DFT results

Compound	Symmetry	Functional	Calculated band-gap energy [eV]
F6 Mn1 Ni1	R-3	HSE06 hybrid DFT	3.7